First-principles data

[DFT-HSE06] SrHSCl (P63mc): energy of formation = -1.6 eV/atom
[PET-OMat-S (machine-learned potential)] Hg4SSe2Te (#123): shear modulus (Hill average) = 17.68 GPa, Young's modulus (Hill average) = 47.19 GPa, elastic constant C11 = 71.91 GPa, elastic constant C12 = 35.73 GPa, elastic constant C13 = 34.27 GPa, elastic constant C33 = 76.06 GPa
[DFT-PBEsol] C4GePb5 (#82) (remark: without LO-TO splitting): top optical phonon = 514 cm-1
[DFT-HSE06] Ba2HfS4 (#139), (001) in-plane biaxial strain of -0.75%: calculated smallest direct gap = 1.517 eV